Formula & Symmetry & Theory & Result \\
\hline
Zn2SnS4 & I-42m & DFT-r2SCAN & m$_{e}$* (∥ ab) 0.29 m_e; effective mass of electrons along the crystallographic c axis 0.35 m_e \\
Bi$_{3}$AlS$_{6}$ & Cmc2$_{1}$, No. 36 & r2SCAN+rVV10 & electron effective mass along a 0.31 m_e; electron effective mass along the b axis 0.38 m_e; effective mass of electrons along the crystallographic c axis 1.0 m_e \\
C$_{6}$H$_{8}$N$_{6}$ & C2/c, No. 15 & r2SCAN+rVV10 & electron effective mass along the b axis 2.6 m_e; conduction-band effective mass along the bc-plane normal 3.6 m_e; effective mass of electrons along the crystallographic c axis 22 m_e \\
Li$_{4}$ZnReO$_{6}$ & C2, No. 5 & DFT-r2SCAN & electron m* at 3° relative to the a axis 2.0 m_e; electron effective mass along the b axis 5.4 m_e; electron effective mass at 3° from c* 9.7 m_e \\
Rb$_{2}$TeBr$_{2}$Cl$_{4}$ & I4/m, No. 87 & r2SCAN+rVV10 & m$_{e}$* (∥ ab) 0.78 m_e; effective mass of electrons along the crystallographic c axis 0.45 m_e \\
C13H17N3OS & P-1 & r2SCAN+rVV10 & electron m* at 19° relative to the a axis 1.9 m_e; electron effective mass at 4° from [1$\bar{1}$0] 4.5 m_e \\
TlPbPrBr$_{6}$ & P$\bar{3}$1c, No. 163 & r2SCAN+rVV10 & m$_{e}$* (∥ ab) 3.9 m_e; effective mass of electrons along the crystallographic c axis 1.9 m_e \\
Rb$_{2}$TlRuCl$_{6}$ & I4/m, No. 87 & r2SCAN+rVV10 & m$_{e}$* (∥ ab) 1.4 m_e \\
BaNdAuSe$_{2}$S & Cmcm, No. 63 & r2SCAN+rVV10 & electron effective mass along a 0.46 m_e; effective mass of electrons along the crystallographic c axis 0.99 m_e; electron effective mass along the b axis 1.2 m_e \\
C$_{7}$H$_{7}$N$_{2}$NdO$_{8}$ & P$\bar{1}$, No. 2 & r2SCAN+rVV10 & electron m* at 3° relative to the a axis 2.5 m_e; electron effective mass at 2° from c* 15 m_e; m$_{e}$* at 11° from b 42 m_e \\
Rb$_{3}$PbMn$_{2}$Br$_{9}$ & P$\bar{3}$m1, No. 164 & r2SCAN+U+rVV10 & m$_{e}$* (∥ ab) 0.35 m_e; effective mass of electrons along the crystallographic c axis 0.50 m_e \\
OsOF$_{3}$ & P2$_{1}$2$_{1}$2$_{1}$, No. 19 & DFT-r2SCAN & effective mass of electrons along the crystallographic c axis 3.4 m_e; electron effective mass along a 13 m_e; electron effective mass along the b axis 16 m_e \\
Ta$_{3}$W(PO$_{4}$)$_{6}$ & R3, No. 146 & r2SCAN+U & m$_{e}$* (∥ ab) 6.1 m_e; effective mass of electrons along the crystallographic c axis 6.1 m_e \\
KNaMn$_{2}$Cl$_{6}$ & C2/c, No. 15 & r2SCAN+U+rVV10 & electron effective mass at 5° from c* 0.59 m_e; electron effective mass along the b axis 0.64 m_e; electron m* at 5° relative to the a axis 0.67 m_e \\
Na$_{2}$SiTeO$_{6}$ & R3, No. 146 & DFT-r2SCAN & m$_{e}$* (∥ ab) 0.46 m_e; effective mass of electrons along the crystallographic c axis 1.0 m_e \\
CuGa$_{2}$Te$_{3}$I & Cm, No. 8 & r2SCAN+rVV10 & electron effective mass along the b axis 0.18 m_e; effective electron mass at 4° to the c direction 0.36 m_e; CB effective mass m$_{e}$* at 4° from the a* direction 1.8 m_e \\
K$_{2}$AgIrBr$_{6}$ & R$\bar{3}$, No. 148 & r2SCAN+rVV10 & m$_{e}$* (∥ ab) 0.72 m_e; effective mass of electrons along the crystallographic c axis 0.60 m_e \\
RbYb(SO$_{4}$)$_{2}$ & P2/c, No. 13 & DFT-r2SCAN & electron effective mass along the b axis 48 m_e \\
Rb$_{2}$ScPuSe$_{4}$ & P2/m, No. 10 & r2SCAN+rVV10 & electron effective mass along the b axis 5.2 m_e \\
Rb$_{3}$UPu$_{2}$Te$_{6}$ & C2/m, No. 12 & r2SCAN+rVV10 & electron effective mass along the b axis 6.3 m_e; electron effective mass along a 7.8 m_e \\
Ta$_{2}$W$_{2}$O$_{11}$ & C2, No. 5 & DFT-r2SCAN & electron effective mass along the b axis 0.96 m_e; electron m* at 5° relative to the a axis 5.8 m_e \\
PdCr(NH$_{3}$)$_{4}$O$_{4}$ & I4$_{1}$/amd, No. 141 & r2SCAN+rVV10 & m$_{e}$* (∥ ab) 9.4 m_e; effective mass of electrons along the crystallographic c axis 21 m_e \\
LiHfSbS4 & Imma & DFT-r2SCAN & electron effective mass along a 0.29 m_e; electron effective mass along the b axis 1.0 m_e; effective mass of electrons along the crystallographic c axis 26 m_e \\
C$_{4}$H$_{8}$N$_{10}$O$_{2}$ & P$\bar{1}$, No. 2 & r2SCAN+rVV10 & electron effective mass at 13° from [11$\bar{1}$] 3.2 m_e; electron effective mass at 17° from [1$\bar{1}$0] 13 m_e; electron effective mass at 6° from [101] 24 m_e \\